Calculations on V$_\text{Sc}$-mediated Sn$_\text{Sc}$ diffusion in cubic scandium oxide (path: the lowest for long-range travel, charge -2) with HSE06 (remark: a rival form or path lies close; not checked against measurements) yield a migration volume (positive if pressure raises the barrier) of 2.7 Å³, a slope of the migration barrier with tensile biaxial strain in the (001) plane (minimum over orientations) of -226 meV/%, a slope of the migration barrier with tensile biaxial strain in the (001) plane (maximum over orientations) of 93 meV/%, a slope of the migration barrier with tensile strain under uniaxial stress along [110] (minimum over orientations) of -166 meV/% and a slope of the migration barrier with tensile strain under uniaxial stress along [110] (maximum over orientations) of 65 meV/%.
With PBEsol, we obtain for V$_\text{Pt}$-mediated Al$_\text{Pt}$ diffusion in fcc platinum (path: the lowest for long-range travel) (remark: this method missed its lab check) a migration volume (positive if pressure raises the barrier) of 2.2 Å³, a slope of the migration barrier with tensile biaxial strain in the (111) plane (minimum over orientations) of -57 meV/%, a slope of the migration barrier with tensile biaxial strain in the (111) plane (maximum over orientations) of -14 meV/%, a slope of the migration barrier with tensile strain under uniaxial stress along [100] (minimum over orientations) of -79 meV/% and a slope of the migration barrier with tensile strain under uniaxial stress along [100] (maximum over orientations) of 30 meV/%.
Calculations on He interstitial migration in fcc nickel (path: the lowest for long-range travel) with RPBE (remark: this method missed its lab check) yield a migration volume (positive if pressure raises the barrier) of -0.2 Å³, a slope of the migration barrier with tensile biaxial strain in the (111) plane (minimum over orientations) of -8 meV/%, a slope of the migration barrier with tensile biaxial strain in the (111) plane (maximum over orientations) of 15 meV/%, a slope of the migration barrier with tensile strain under uniaxial stress along [100] (minimum over orientations) of 0 meV/% and a slope of the migration barrier with tensile strain under uniaxial stress along [100] (maximum over orientations) of 3 meV/%.
Calculations on Co migration by the interstitial mechanism in monoclinic ZrO2 [P21/c] (path: the lowest for long-range travel within one plane, charge +3) with HSE06 (remark: a change of spin could lower the barrier; a rival form or path lies close; not checked against measurements) yield a migration volume (positive if pressure raises the barrier) of 14.9 Å³.